Crystal; Symmetry; System; Functional; Work function [eV]
Zr5Ge4 (100) surface; P4_12_12; -; r²SCAN; 3.96
MgAg7Zn4; Cmmm; (010) surface; r²SCAN; 4.55
Ho2AlSi2; Immm; (010) surface; r²SCAN; 4.30
Ti3N2 (11-20) surface; R-3c; -; r2SCAN+rVV10; 3.49
Nd3Ni2Sn7 (131) surface; Cmmm; without spin polarization; r²SCAN; 3.90
CdSn2As2 (01-18) surface; R-3m; -; r2SCAN+rVV10; 4.33
Ti2Ru (103) surface; I4/mmm; -; r²SCAN; 4.55
ThAuAl2 (010) surface; Cmcm; -; r²SCAN; 4.04
TaFeP (013) surface; Pnma; without spin polarization; r²SCAN; 4.32
Hf4TaOs5 (215) surface; P4/mmm; -; r²SCAN; 3.77
LaNi2Si2; I4/mmm; (112) surface, no spin; r²SCAN; 3.83
Nb4MoSb4 (120) surface; I4/m; -; r²SCAN; 4.57
Zr4Al3 (21-31) surface; P6/mmm; -; r²SCAN; 3.81
Mg4Hg; I4/m; (121) surface; r²SCAN; 3.83
Hf4Cd2N (110) surface; Fd-3m; -; r2SCAN+rVV10; 3.71
ZrNbTe4 (100) surface; C2/m; -; r2SCAN+D4; 4.81
Ca2Rh3Ge5; Ibam; (010) surface; r²SCAN; 3.97
La3Nd2Sn4 (20-1) surface; P2_1/c; -; r2SCAN+rVV10; 3.33
MnIrSi (101) surface; Pnma; -; r²SCAN; 4.33
η′-Cu6Sn5 (31-4) surface; -; -; r²SCAN; 4.51
Ge2Te3 (10-12) surface; P-31m; -; r2SCAN+D4; 4.80
Ca3NiPd (100) surface; P2_1/m; without spin polarization; r²SCAN; 2.85
Nd3Ag4Sn4 (114) surface; Immm; -; r²SCAN; 3.95
La5RuTe4 (310) surface; I4/m; -; r2SCAN+rVV10; 2.88